Computed values

According to r2SCAN, the (010) surface of Rb2Cu2ZrS4 (C2/m) (5.7 Å film) has an electron affinity χ of 2.26 eV. At the PBEsol level, the (100) surface of BaSrCdAs2 (Cmc21) (9.0 Å film) shows an electron affinity χ of 3.08 eV. At the HSE12s level, the (11-20) surface of NaLi4NBr2 (R-3m) (3.8 Å film) shows an electron affinity χ of 1.84 eV. At the OFR2 level, the (001) surface of RhAsTe (P213) (15.4 Å film) shows an electron affinity χ of 4.66 eV.